DFT results

Crystal	Symmetry	Case	Theory	Result
BiS2(001) surface	No. 12	4.4 Å film	PW91	specific surface energy 0.1 J m⁻²
CdCoIrSi(110) surface	No. 99	6.0 Å film	PBEsol	average nearest-neighbor distance 2.452 Å; geometric slab thickness excluding atomic radii 4.339 Å; minimum interatomic distance 2.234 Å
HfLi2Na6O6	No. 1	-	WC	calculated electronic band gap 2.9 eV
HgCd2SeTe2	No. 156	-	PET-MAD-S 1.6 (machine-learned potential)	bulk elastic modulus 41 GPa